| Formula | Case | Method | Remark | N 1s XPS binding energy shift from the pristine host (initial-state approximation, one atom 2.2 Å away from the defect center) [eV] | Average change in nitrogen 1s binding energy from its perfect-crystal value for 2 atoms 2.3 Å from the defect center (initial-state approximation) [eV] | Average change in silicon 2p binding energy from its perfect-crystal value for 2 atoms 2.3 Å from the defect center (initial-state approximation) [eV] | N 1s XPS binding energy shift from the pristine host (initial-state approximation, one atom 2.8 Å away from the defect center) [eV] | Average change in nitrogen 1s binding energy from its perfect-crystal value for 2 atoms 3.0 Å from the defect center (initial-state approximation) [eV] | Average change in silicon 2p binding energy from its perfect-crystal value for 2 atoms 3.1 Å from the defect center (initial-state approximation) [eV] |
|---|---|---|---|---|---|---|---|---|---|
| beta-trisilicon tetranitride | complex of an O substitutional on N and an Al substitutional on Si, 0 charge state, on the 3-fold coordinated N site (N–Si = 1.73 Å) | DFT-r2SCAN | such values missed their lab check | -0.71 | -0.80 | 0.73 | 0.34 | 0.08 | -0.28 |